DFT results

According to optPBE-vdW, neutral antisite Au on the Cu sublattice (next to 1 Au, 1 In and 6 Sn) in rhombohedral Sn6InCu3Au2 (No. 148) (24-atom simulation cell) has a density of states within about 0.4 eV of the Fermi level of 0.382 states/eV per atom.
At the HSE06 level, the (001) surface of Pd4Au3Sn2 (C2/m) (8.4 Å film) shows a density of states within about 0.2 eV of the Fermi level of 0.363 states/eV per atom.
According to rev-vdW-DF2, a neutral interstitial N atom in tetragonal PdV2 (No. 129) (24-atom simulation cell) has a density of states within about 0.4 eV of the Fermi level of 0.878 states/eV per atom.
According to OFR2, monoclinic V3Si4Ge2 (No. 5) (remark: doubtful: it includes the strain energy of another functional's geometry) has a formation energy of -0.32 eV/atom.
At the PBEsol+D3(BJ) level, a 2D slab of monoclinic Sn3S4Se2 (No. 12) (layer count 1) (remark: doubtful: it includes the strain energy of another functional's geometry) shows a formation energy of -0.39 eV/atom.
At the r2SCAN level, a neutral missing Pd atom (site 3 of 5) in tetragonal ZnPd14Sc (No. 123) (32-atom simulation cell) shows a mean outward shift of the defect site's first shell of neighbours of -0.033 Å and a largest shift of a host atom of 0.041 Å.
According to r2SCAN, Fe substituting for In (site 2 of 3) in In3P2As (P-4m2) (1 in 24) has a net spin moment of the cell of 5 μB and a largest spin moment on one atom of 3.618 μB.
At the r2SCAN+D4 level, tetragonal AgLaOSe(100) surface (No. 129) (8.2 Å thick film) shows a calculated smallest direct gap of 1.351 eV.